Calculated properties

Q: What does binary-encounter-Bethe (BEB) theory on G0W0 levels//ωB97X-D3(BJ) give for gaseous Rh(CO)(NO) (name: carbonyl(nitrosyl)rhodium) (remark: not checked against measurements)?
A: The total ionisation cross section σ_ion for 70 eV electrons is 12.9 Å², the total ionisation cross section σ_ion for 100 eV electrons is 12.9 Å², the total ionisation cross section σ_ion for 200 eV electrons is 10.9 Å², the total ionisation cross section σ_ion for 500 eV electrons is 6.71 Å² and the total ionisation cross section σ_ion for 1000 eV electrons is 4.15 Å².